DFT results

Task: estimate the r²SCAN result for LaAl11 (I41/amd).
Answer: interband ε2 (0.5 eV) 247, interband ε2 (0.75 eV) 154, interband ε2 (1 eV) 103, interband ε2 (1.25 eV) 73, interband ε2 (1.5 eV) 53 and interband ε2 (2 eV) 24

Task: estimate the r²SCAN result for AuAlBi (No. 129).
Answer: interband ε2 (0.5 eV) 74, interband ε2 (0.75 eV) 56, interband ε2 (1 eV) 47, interband ε2 (1.25 eV) 37, interband ε2 (1.5 eV) 28 and interband ε2 (2 eV) 24

Q: What does r²SCAN give for PtCu2Sn4 (R-3m)?
A: The interband ε2 (0.5 eV) is 56, the interband ε2 (0.75 eV) is 36, the interband ε2 (1 eV) is 33, the interband ε2 (1.25 eV) is 33, the interband ε2 (1.5 eV) is 28 and the interband ε2 (2 eV) is 24.

Task: estimate the r²SCAN result for Ti2CAs (R3m).
Answer: interband ε2 (0.5 eV) 30, interband ε2 (0.75 eV) 24, interband ε2 (1 eV) 21, interband ε2 (1.25 eV) 22, interband ε2 (1.5 eV) 24 and interband ε2 (2 eV) 19

Q: What does r²SCAN give for Ca3IrN3 (No. 63)?
A: The interband ε2 (0.5 eV) is 4.0, the interband ε2 (0.75 eV) is 5.9, the interband ε2 (1 eV) is 4.2, the interband ε2 (1.25 eV) is 4.8, the interband ε2 (1.5 eV) is 7.1 and the interband ε2 (2 eV) is 3.1.

Task: estimate the r²SCAN result for CuCo5S8 (No. 216).
Answer: interband ε2 (3 eV) 10 and interband ε2 (5 eV) 4.3

Task: estimate the r²SCAN result for CoPd4Pt4 (No. 139).
Answer: interband ε2 (0.5 eV) 106, interband ε2 (0.75 eV) 64, interband ε2 (1 eV) 50, interband ε2 (1.25 eV) 39, interband ε2 (1.5 eV) 33 and interband ε2 (2 eV) 23

Task: estimate the r²SCAN result for W2RuB2 (Immm).
Answer: interband ε2 (0.5 eV) 74, interband ε2 (0.75 eV) 59, interband ε2 (1 eV) 42, interband ε2 (1.25 eV) 33, interband ε2 (1.5 eV) 34 and interband ε2 (2 eV) 31

Task: estimate the r²SCAN result for YNi4Zn (F-43m).
Answer: interband ε2 (0.5 eV) 56, interband ε2 (0.75 eV) 81, interband ε2 (1 eV) 46, interband ε2 (1.25 eV) 39, interband ε2 (1.5 eV) 36 and interband ε2 (2 eV) 18

Q: What does r²SCAN give for Ca2ZrIr3 (No. 194)?
A: The interband ε2 (0.5 eV) is 45, the interband ε2 (0.75 eV) is 31, the interband ε2 (1 eV) is 28, the interband ε2 (1.25 eV) is 31, the interband ε2 (1.5 eV) is 26 and the interband ε2 (2 eV) is 21.

Task: estimate the r²SCAN result for Ba2Zn3InGa4 (No. 115).
Answer: interband ε2 (0.5 eV) 49, interband ε2 (0.75 eV) 26, interband ε2 (1 eV) 18, interband ε2 (1.25 eV) 17, interband ε2 (1.5 eV) 18 and interband ε2 (2 eV) 20

Task: estimate the r²SCAN result for Nb4NiGe (No. 124).
Answer: interband ε2 (3 eV) 20 and interband ε2 (5 eV) 10